Calculated properties

Formula  Symmetry  Case  Theory  Theoretical bandgap [eV]
CoAl6Ge2  P-62m  -  HISS  0.0
TiAlN  I-4m2  (100) slab, 4.2 Å film  HSEsol  0.0
In4GaAs2Sb3  Imm2  (010) surface, 8.9 Å film  HISS  1.0
Ba2SnGeO6  P21  -  r²SCANh  4.1